First-principles data

Task: estimate the hybrid DFT (HSE06) result for Fe incorporated on the Y sublattice (Fe_Y) in cubic Y₂O₃ [#206] (defect charge -2, S = 3/2, Y position (6 × O, d_avg = 2.28 Å), ~C1 point symmetry).
Answer: net spin on all the Fe atoms 3.23 electrons, net spin on all the O atoms -0.02 electrons and net spin on all the Y atoms -0.20 electrons